| Formula | Symmetry | Case | Functional | net atomic charge of Ir from Bader analysis, defect charge state +1 [e] | net atomic charge of Ir from Bader analysis, defect charge state 0 [e] |
|---|---|---|---|---|---|
| 3R-MoS2 | R3m | Ir on Mo's site | r2SCAN+rVV10 | 0.40 | 0.42 |